First-principles data

r2SCAN meta-GGA run on alpha-Ga2O3, substitutional arsenic on the oxygen site (As_{O}) finished: shortest As–O bond length, q = +7 = 1.82 Å, off-center displacement of As (charge state +7) = 2.06 Å
r2SCAN+rVV10 run on slab model of the tetragonal Hf0.5Zr0.5O2 (101) surface (P42/nmc, free-standing, 6 cation layers), indexed on a 3.6 × 3.6 × 5.2 Å cell, Hf and Zr in alternate planes, bare, doped with 1 N for O and 1 F for O per 45 Å² cell, dopants in the second cation layer (remark: not checked against measurements; the doped film is only metastable) finished: mean number of cations bound to F = 3, mean F bond distance = 2.240 Å, average Bader charge of F = -0.80 e, mean number of cations bound to N = 4, mean N bond distance = 2.140 Å, average Bader charge of N = -1.66 e
PBEsol on HSE06 geometries run on alpha-quartz SiO2, zirconium–boron complex (Zr_{Si}–B_{Si}), charge 0, spin 1/2, about C1 symmetry, nucleus: B with 4 O at 1.40 to 1.49 Å, part of the defect, 1.48 Å from the atom with the most spin finished: ¹¹B Fermi contact term A_iso = -15.9 MHz, b(¹¹B) (A∥ = a + 2b) = -2.68 MHz, CQ(¹¹B) = 0.92 MHz, ∫(ρ↑ − ρ↓) dV over the atom's Voronoi cell = -0.009 electrons
r2SCAN+rVV10 on rescaled r2SCAN geometries run on RuSi [Pm-3m], interstitial helium (He_{i}), He dissolved from He gas into its most stable position, adjacent to 1 Si and 1 Ru (remark: not checked against measurements) finished: dissolution energy neglecting zero-point vibrations = 6.13 eV, ΔE_sol (with r2SCAN ZPE correction) = 6.26 eV
PBEsol ΔSCF on HSE06 geometries run on SiO2 on the polar faces of GaN, Ga atom (bonded to 3 O at 1.77 to 1.95 Å and 1 N at 1.95 Å; 2.4 Å from the defect's centre; 1.2 Å into the amorphous SiO2 from the interface at the N face (000-1) of GaN) at interstitial H (charge +1; 3.4 Å into the amorphous SiO2 from the interface at the N face (000-1) of GaN) in a stack (remark: atoms' shifts narrowly missed their lab check; one small model of the interface) finished: Ga 2p BE shift vs. the same atom without the defect = 1.28 eV, initial-state component of the Ga 2p CLS vs. the same atom in the defect-free cell = 1.35 eV, final-state term of ΔEB(Ga 2p) relative to the same atom in the defect-free model = -0.07 eV
binary-encounter-Bethe (BEB) theory on G0W0 levels//ωB97X-D3(BJ) run on gaseous SnMe(NMe2), name: (dimethylamido)(methyl)tin (remark: this method missed its lab check) finished: peak total electron-impact ionisation cross-section = 16.8 Å²
DD-PBE0 on HSE06 geometries run on MgO, titanium–boron complex (Ti_{Mg}–B_{Mg}), charge 0, spin 3/2, about C1 symmetry, nucleus: O with 1 B at 1.51 Å, 4 Mg at 2.03 to 2.43 Å and 1 Ti at 2.26 Å, 2.26 Å from the atom with the most spin (remark: a state with opposed spins is lower; the ground state is unsure) finished: a_iso(¹⁷O) = -20.6 MHz, ¹⁷O anisotropic hfi parameter (A∥ − a)/2 = -2.31 MHz, quadrupolar coupling constant χ of oxygen-17 = -4.21 MHz, ∫(ρ↑ − ρ↓) dV over the atom's Voronoi cell = 0.093 electrons
rev-vdW-DF2 run on clean Si(001)-2×1, band of the bend of GeH bonded to three Si (2 modes per cell) at the reacting site after the step SiH4(g) → SiH3* + H* (at neighbouring atoms of two dimers in one row (bare Ge and bare Ge)), 2.4 nm² cell (remark: not checked against measurements; the product may have lower forms) finished: integrated IR absorption intensity per cell, polarised along the surface normal = 0.0 km/mol